With GGA-PBE, we obtain for Sc substituting for Ti (site 1 of 2) in Ti4Si3Ge (space group Cmmm) (12.5% Sc) a density of states within about 0.4 eV of the Fermi level of 0.665 states/eV per atom.

Calculations on a neutral Zr vacancy in ZrTe2 (space group P-3m1) (27-atom cell) with GGA-PBEsol yield a density of states within about 0.4 eV of the Fermi level of 0.362 states/eV per atom.

Calculations on a Ni_{Co} center in B2 cobalt aluminide (6.25% Ni doping) with PW91 (remark: doubtful) yield a density of states within about 0.4 eV of the Fermi level of 0.469 states/eV per atom.

With LDA, we obtain for PtAu (space group P4/mmm) (remark: doubtful) a density of states within about 0.4 eV of the Fermi level of 0.795 states/eV per atom.

Calculations on a neutral Zr-on-V antisite in C15 ZrV2 (space group Fd-3m) (24-atom cell) with GGA-PBEsol yield a density of states within about 0.4 eV of the Fermi level of 1.646 states/eV per atom.

Calculations on a neutral v_{Mn} center in CsMn2P2 (space group I4/mmm) (25-site supercell) with GGA-PBEsol (remark: doubtful: the run may have ended in a false, metastable or unconverged electronic or spin state) yield a density of states within about 0.4 eV of the Fermi level of 0.638 states/eV per atom, a spin polarisation near the Fermi level of -47.08 %, a net spin moment of the cell of 15.89 μB and a largest spin moment on one atom of 1.710 μB.

With GGA-PBE, we obtain for W4NbMoC6 (space group Cm) a density of states within about 0.4 eV of the Fermi level of 0.291 states/eV per atom.

Calculations on SnSi3Ge2C2 (space group Cm) with LDA yield a density of states within about 0.4 eV of the Fermi level of 0.147 states/eV per atom.

Calculations on a neutral Al_{Ta} center (site 1 of 3) in TiTa3Al2C2 (space group P3m1) (32-site supercell) with r²SCAN yield a density of states within about 0.4 eV of the Fermi level of 0.316 states/eV per atom.

With GGA-PBEsol, we obtain for La5Sb3 (space group P63/mcm) (remark: doubtful) a density of states within about 0.4 eV of the Fermi level of 0.990 states/eV per atom.

Calculations on N substituting for C (site 1 of 4) in HfSi5C4Ge2 (space group Pmm2) (12.5% N) with GGA-PBE (remark: doubtful: the cells may differ in a second way, such as a distortion that only some of them made, so their differences needn't come from the stated change) yield a density of states within about 0.4 eV of the Fermi level of 0.225 states/eV per atom.

With GFN1-xTB (tight binding), we obtain for As substituting for Ge (site 1 of 5) in Si6CGe5 (space group P3m1) (1 in 15) (remark: doubtful: this method may have relaxed the cell to another structure than the given one) a density of states within about 0.4 eV of the Fermi level of 0.140 states/eV per atom.

With r²SCAN, we obtain for SrPbRu2O6 (space group I-42m) a density of states within about 0.4 eV of the Fermi level of 0.323 states/eV per atom, a spin polarisation near the Fermi level of -63.65 % and a largest spin moment on one atom of 1.093 μB.

Calculations on a neutral H_{i} center in PtTl2 (space group I4/mcm) (24-site supercell) with GGA-PBE yield a density of states within about 0.4 eV of the Fermi level of 0.431 states/eV per atom.

Calculations on MoSi4C5 (space group R3m) with GFN1-xTB (tight binding) yield a density of states within about 0.4 eV of the Fermi level of 0.194 states/eV per atom.

With RPBE+D3, we obtain for N substituting for C (5-fold site) in InAl3C3 (space group P-6m2) (16.7% N) a density of states within about 0.4 eV of the Fermi level of 0.211 states/eV per atom.